First-principles data

- Sn2CuSb3 in Cc, gallium at the tin position (Ga_Sn) (site 2 of 2), substitution level 1/12: DFT-LDA density of states within about 0.4 eV of the Fermi level 0.194 states/eV per atom
- MgBa8 in I4/mmm: OFR2 density of states within about 0.4 eV of the Fermi level 1.484 states/eV per atom
- MnLa2MgO6 in R-3, calcium at the magnesium position (Ca_Mg), substitution level 1/4: r²SCAN (remark: doubtful) substitution energy 0.58 eV
- CuIr8 in I4/mmm, (110) face, t_film = 22.9 Å: HSEsol work function 5.84 eV
- t-HfO2, rhodium at the hafnium position (Rh_Hf), substitution level 1/8: r2SCAN+rVV10 (remark: doubtful: it includes the strain energy of another functional's geometry) substitution energy 10.32 eV
- Ni5Si3 in P6_3/mcm, aluminum at the nickel position (Al_Ni) (8-fold site), substitution level 1/20: r2SCAN+rVV10 substitution energy 1.46 eV
- ordered BiPTe0.25S0.75 in Pm: GGA-PBEsol density 7.088 g/cm³, mean distance to the nearest neighbour 2.614 Å, lattice constant a 7.681 Å, lattice constant b 3.729 Å, lattice constant c 9.679 Å, β of the conventional cell 90.18 °
- CrFe2Pt9 in P4/mmm, neutral Cr-on-Pt antisite (site 2 of 4), 48-atom cell, from the pure elements: SevenNet-l3i5 (machine-learned potential) (remark: not the ground state) formation energy 0.43 eV
- Ti2Hf2C3N in R-3m, (11-20) face, t_film = 6.3 Å: r²SCAN work function 3.19 eV
- HgCd2S2Te in Imm2: MGGAC mean electron effective mass 0.14 electron masses
- NiPt2Fe6Mn in P4mm: r²SCAN density of states within about 0.4 eV of the Fermi level 0.687 states/eV per atom, spin polarisation near the Fermi level -11.67 %, largest spin moment on one atom 3.158 μB
- ordered In0.5Ga0.5P in R3m, sulfur at the phosphorus position (S_P) (site 6 of 8), dopant: S, 4.17%: r²SCAN calculated widest gap near the Fermi level 0.864 eV, calculated gap between filled and empty levels 0.000 eV [lab value: undoped In0.5Ga0.5P (phase not stated): band gap 1.8 eV]
- SnNa2BeSe4 in I-42m: PET-OMAD-S (machine-learned potential) elastic constant C11 43.50 GPa, elastic constant C12 40.40 GPa, elastic constant C13 25.15 GPa, elastic constant C33 70.07 GPa, elastic constant C44 -2.46 GPa, highest zone-centre vibration of the computed cell 509.9 cm⁻¹
- Cr2TaZrO8 in Cmmm, fluorine at the oxygen position (F_O) (next to 2 Cr and 1 Ta), substitution level 1/16: GGA-PBEsol density of states within about 0.4 eV of the Fermi level 0.206 states/eV per atom, spin polarisation near the Fermi level 100 %, net spin moment of the cell 11 μB, largest spin moment on one atom 2.312 μB
- ThS2 in Fm-3m, (111) face, t_film = 11.4 Å: GGA-PBEsol electron affinity 3.62 eV
- Rh4Mo in I4/mmm: PET-OMat-S (machine-learned potential) elastic constant C44 159.1 GPa, Poisson's ratio (Hill average) 0.269, longitudinal speed of sound in a polycrystal 5.944 km/s, transverse speed of sound in a polycrystal 3.341 km/s, elastic Debye temperature 455.4 K
- Ge2Si in C2, (100) surface, 8.3 Å film, hydrogen-capped: HSE calculated band gap 2.29 eV
- CaCs2Cl2I2 in I4/mmm, sulfur at the chlorine position (S_Cl), substitution level 1/10: HSE (remark: doubtful) largest spin moment on one atom 0.722 μB
- AgAlSe2 in P42/m, (101) surface, 12.9 Å film: HSE ionization potential 6.51 eV
- MoNbTa3S10 in R3m: HSE12 density of states within about 0.4 eV of the Fermi level 0.419 states/eV per atom
- In6Ag6Ba in C2/m: HSE density of states within about 0.4 eV of the Fermi level 0.270 states/eV per atom
- Ga2Ca2Sr in I4/mmm, (100) face, t_film = 9.7 Å: HSEsol calculated band gap 0.00 eV
- RuRb2Cl5Br in I4mm, (100) face, t_film = 3.5 Å: WC (remark: doubtful: it includes the strain energy of another functional's geometry) surface energy 0.17 J/m²
- MgCd4Hg3S8 in P3m1, neutral Cd vacancy (site 2 of 4), 48-atom cell: GGA-PBEsol (remark: doubtful) net spin moment of the cell 0.385 μB, largest spin moment on one atom 0.059 μB